Calculated properties

| crystal | space group | system | theory | remark | result |
|---|---|---|---|---|---|
| AgZn2GaSe4 | Pm, no. 6 | - | HISS | - | calculated max. energy gap near E_F 0.957 eV; calculated E_gap (HOMO-LUMO) 0.957 eV |
| TiGa2F8 | C2/m, no. 12 | Ge(Ga), 1 in 6 | r2SCAN-L | - | calculated max. energy gap near E_F 2.015 eV; calculated E_gap (HOMO-LUMO) 0.000 eV |
| Zr2TiCu | - | thin (110)-oriented layer, about 11 Å thick | HSE06 | - | WF 3.90 eV |
| IrPTe(010) surface | Pmn2_1, no. 31 | 9.8 Å film | WC | - | WF 4.66 eV |
| PtAu2Cu3 | C2/m | neutral Cu-on-Pt antisite, 36-atom cell | HSE06 | - | near-Fermi-level density of states (DOS, window half-width ≈ 0.4 eV) 0.204 states/eV per atom |
| Y4ZrSi3 | P-31m, no. 162 | Hf(Zr), 1 in 4 | optPBE-vdW | - | near-Fermi-level density of states (DOS, window half-width ≈ 0.4 eV) 0.762 states/eV per atom |
| GdVO4 | I4_1/a, no. 88 | - | BEEF-vdW | - | maximum atom-resolved spin moment 6.760 μB |
| RhPdCuIn | F-43m, no. 216 | Zn(In), 25% Zn | r2SCAN+SOC | doubtful | near-Fermi-level density of states (DOS, window half-width ≈ 0.4 eV) 0.488 states/eV per atom |